Calculated properties

At the HSE06 level, a Zn–Mg defect pair (Zn_{Al}–Mg_{Al}) in alpha-Al2O3 in R-3c (charge 0, spin 1, about C1 symmetry, nucleus: Al with 6 O at 1.83 to 2.01 Å, 1.84 Å from the atom with the most spin) (remark: the isotropic part lacks core polarization) shows a ²⁷Al principal hyperfine constant A_ii (smallest in magnitude) of -11.4 MHz, an aluminum-27 A-tensor principal value ranked second by magnitude of -13.3 MHz and a largest-magnitude principal component of A(²⁷Al) of -13.6 MHz. At the HSE06 level, a Ti–Ga defect pair (Ti_{Al}–Ga_{Al}) in AlN (charge 0, spin 1/2, about C1 symmetry, nucleus: Al with 4 N at 1.88 to 1.90 Å, 3.0 Å from the atom with the most spin) (remark: the isotropic part lacks core polarization) shows a ²⁷Al principal hyperfine constant A_ii (smallest in magnitude) of 8.54 MHz, an aluminum-27 A-tensor principal value ranked second by magnitude of 9.12 MHz and a largest-magnitude principal component of A(²⁷Al) of 10.8 MHz.